Computed values

[DFT-r2SCAN] Hf2PdH2 (space group I4/mmm, no. 139): PDOS(E_F) of hafnium 5d orbitals per eV per atom of Hf = 1.34, PDOS(E_F) of palladium 4d orbitals per eV per atom of Pd = 0.41, PDOS(E_F) of hydrogen 1s orbitals per eV per atom of H = 0.043
[r²SCAN+U+rVV10] TlCoAsCl6 (space group P312, no. 149): magnetisation μ_0M = 0.14 T
[r²SCAN+rVV10] SnCl4·8H2O (space group C2/c, no. 15): m_e* = 1.20 m_e
[DFT-r2SCAN] K2NiCrSe4 (space group Fddd): Curie temperature T_C = 283 K, mean-field ordering temperature = 449 K, paramagnetic Curie–Weiss temperature = 449 K, magnon energy bandwidth = 218 meV
[r²SCAN+rVV10] Y6SbTe2Se3 (space group C2/m, no. 12): real part of the dielectric constant at a wavelength of 633 nm = -1.2, absorptive part ε_2 of the complex permittivity for 633 nm light = 5.1
[DFT-r2SCAN] La2NiGa12 (space group P4/nbm, no. 125): density = 6.86 g cm⁻³
[DFT-r2SCAN] IrPd3 (space group I4/mmm, no. 139): free-carrier plasma frequency = 5.32 eV, square root of the mean-square Fermi velocity = 3.41 ×10⁵ m/s, product of electrical resistivity ρ and carrier mean free path λ = 6.99 ×10⁻¹⁶ Ω m², lowest plasma frequency ω_p = 3.92 eV, maximum plasma energy ħω_p = 5.89 eV, product of bulk resistivity and mean free path (ρ_0λ) along the optimal axis = 6.06 ×10⁻¹⁶ Ω m²
[DFT-r2SCAN] Sr2GaSi3 (space group Pmm2, no. 25): density = 3.92 g cm⁻³